Within one-shot HSE06 on r2SCAN+rVV10 orbitals and geometries, a free-standing (101) film of 6 cation layers cut from tetragonal (P42/nmc) HfO2 (indexed on a 3.6 × 3.6 × 5.2 Å cell, bare, doped with 2 N for O and 1 O vacancy per 45 Å² cell, dopants in the middle layers) (remark: not checked against measurements; the doped film is only metastable) is found to have a solution energy with NH₃ consumed and H₂O released of 2.667 eV per N.